r2SCAN ΔSCF on r2SCAN+rVV10 geometries run on bare Ru(0001), surface Ru atom (bonded to 9 Ru, and to Cl of the adsorbate; level with the adsorbate-free surface's top heavy atom; one of 6 alike) beside intact adsorbed TiCl4, coverage 0.99 per nm² (remark: its lab check passed, but had no case like this) finished: Ru 3d5/2 BE (vs. EF, one-point calibration to experiment) = 279.67 eV, binding energy offset of the ruthenium 3d5/2 photoemission peak from the substrate's own peak = -0.33 eV, Ru 3d5/2 initial-state shift vs. the substrate line = -0.27 eV, final-state term of ΔEB(Ru 3d5/2) relative to the substrate peak = -0.06 eV